formula  space group  case  method  remark  result
Mn2Fe2PtNi3  Amm2  -0.5% uniaxial strain along [100]  DFT (PBEsol)  -  volume 11.8 Å³ per atom
beta-sodium disulfide  P6_3/mmc  +3% (0001) biaxial strain  GLLB-SC  -  computed smallest direct gap 3.011 eV
CsAgF2  P4/mmm  -  HSE06@PBE  -  computed smallest direct gap 3.745 eV
KPbBr3 (potassium lead tribromide)  Pm-3m  under an applied pressure of 2 GPa  HSEsol  -  computed band gap 1.81 eV
ordered Cd0.5Zn0.5S  P-4m2  +1% (110) biaxial strain  Stillinger-Weber (force field)  -  energy relative to the unstrained cell 1.409 meV/atom; mean in-plane stress, positive in tension 1.006 GPa
InBNSb  P3m1  +2.4% (0001) biaxial strain  r2SCAN meta-GGA  without LO-TO splitting  highest zone-center phonon 835 cm⁻¹
NbMo2  Fmmm  -  DFT (PBEsol)  -  transverse speed of sound in a polycrystal 3.248 km/s; elastic Debye temperature 429.8 K
Co7Mo3Nb2Zr  R3m  -  SevenNet-l3i5 (machine-learned potential)  -  formation energy -0.18 eV per atom
ordered W0.5Mo0.5O3  Pmm2  -2.4% (001) biaxial strain  HSE06@PBE  -  computed smallest direct gap 2.546 eV
alpha-tantalum hemicarbide  -  -  LAK  -  density of states within about 0.2 eV of the Fermi level 0.207 states/eV per atom; mean Fermi velocity 5.515 10⁵ m/s
ordered Sc0.25Al0.75N  P-43m  using the GaAl3N4 cell parameters  DFT (PBEsol)  -  computed smallest direct gap 3.739 eV
ZrCe3O8  P4/mmm  -  DFT (PBE)  -  volume 13.0 Å³ per atom